First-principles data

When the reaction MoOCl3(g) + NH3(g) → Mo(s) + 1/2 N2(g) + 1/2 O2(g) + 3 HCl(g) is calculated with CCSD(T) with measured sublimation enthalpies, the reaction enthalpy at 298 K is 2.32 eV.